Crystal; Symmetry; Functional; Average bond length from Na to its 5 closest atoms [angstrom]; Average bond length from Li to its 5 closest atoms [angstrom]
NaLiSi4N6; Cm; PBEsol; 2.403; 2.339